Simulation summary

InBiS2 in P-6m2, 6 GPa by DFT (PBEsol) => volume strain εV -14.67 %
SnTiTe4 in P-3m1, 6 GPa by rev-vdW-DF2 => volume strain εV -11.94 %
PbCdS2 in P3m1, 2 GPa by DFT (r2SCAN) => volume strain εV -4.288 %
rosiaite-type PbSb2O6, 1.5 GPa by DFT (PBE) => volume strain εV -1.710 %
Cu2ZnSnSe4 in I-42m, at 4 GPa by DFT (PBEsol) => volume strain εV -5.198 %
Hf4ZrS2Se8 in P-3m1, 3 GPa by PBE+D3(BJ) => volume strain εV -6.658 %
HAsTe3 in R-3, at 0.5 GPa by PBE+D3(BJ) => volume strain εV -0.863 %
As2AlB3N6 in P3m1, 4 GPa by r2SCAN+D3(BJ) => volume strain εV -6.639 %
Ta4CN3 in R-3m, 5 GPa by DFT (PBEsol) => volume strain εV -1.470 %
Mg3SSeTe in P3m1, 1 GPa by DFT (PBE) => volume strain εV -2.204 %
Hf4CN3 in I4/mmm, 12 GPa by DFT (r2SCAN) => volume strain εV -3.888 %
PdPb2 in I4/mcm, 1.5 GPa by DFT (PBEsol) => volume strain εV -1.758 %
HfSnO4 in P4/mmm, 8 GPa by DFT (r2SCAN) => volume strain εV -2.938 %
Mn2IrCo in C2/m, at 7.5 GPa by DFT (PBEsol) (remark: not the ground state) => volume strain εV -2.259 %
rhombohedral Bi2Se3, 1.5 GPa by PBE+D3(BJ) => volume strain εV -3.304 %
AlB2-type MgB2 in P6/mmm, at 9 GPa by DFT (PBE) => volume strain εV -5.444 %